DFT results

HgAl2Te4 (010) surface (Pc, monoclinic) / r²SCAN+rVV10 / surface energy γ 0.41 J/m2
BaSbO3 (R-3), (0001) surface / DFT (r2SCAN) / surface energy γ 0.30 J/m2
Mg2Si5As8 (112) surface (P-4, tetragonal) / DFT (r2SCAN) / surface energy γ 0.45 J/m2
HoTm6S8 (100) surface (Fm-3m, cubic) / DFT (r2SCAN) / surface energy γ 0.71 J/m2
MgBe3GeN4 (11-20) surface (P3m1, trigonal) / DFT (r2SCAN) / surface energy γ 1.88 J/m2
post-perovskite aluminium oxide (023) surface / DFT (r2SCAN) (remark: perhaps lowered by a distortion) / surface energy γ 0.80 J/m2 [measured: Al2O3 (phase not stated): mean surface energy = 0.905 J/m² (face)]
Ag2ZnSiTe4 (101) surface (I-4, tetragonal) / r²SCAN+rVV10 / surface energy γ 0.41 J/m2
Sc2VMoC4 (01-15) surface (R-3m, rhombohedral) / DFT (r2SCAN) / surface energy γ 1.60 J/m2
Cs3Bi2V3O12 (110) surface (Cc, monoclinic) / DFT (r2SCAN) / surface energy γ 0.32 J/m2
Li3MgNiO2F3 (112) surface (I4mm, tetragonal) / DFT (r2SCAN) / surface energy γ 0.84 J/m2
Ti3Ru2OsP3 (211) surface (Cm, monoclinic) / r²SCAN+rVV10 / surface energy γ 2.34 J/m2
La2BiO2 (Cmce), (311) surface / r²SCAN+rVV10 / surface energy γ 0.92 J/m2
AgCuMgGeTe4 (213) surface (I-4, tetragonal) / r²SCAN+rVV10 (remark: may be polar) / surface energy γ 0.53 J/m2
Ag2NOF7 (001) surface (C2, monoclinic) / r²SCAN+rVV10 / surface energy γ 0.17 J/m2
Cs3LiZnSe2I2 (107) surface (I-4m2, tetragonal) / DFT (r2SCAN) / surface energy γ 0.20 J/m2
Sn3TeSe2 (013) surface (Pnma, orthorhombic) / r²SCAN+rVV10 (remark: perhaps lowered by a distortion) / surface energy γ 0.35 J/m2
K4Tl4Al6Si6O24ClF (P23), (211) surface / DFT (r2SCAN) (remark: perhaps lowered by a distortion) / surface energy γ 1.02 J/m2
ZnCoS2 (010) surface (Pmc2_1, orthorhombic) / DFT (r2SCAN) / surface energy γ 0.51 J/m2
ZnBeP2ON4 (021) surface (Cmc2_1, orthorhombic) / DFT (r2SCAN) (remark: may be polar) / surface energy γ 1.65 J/m2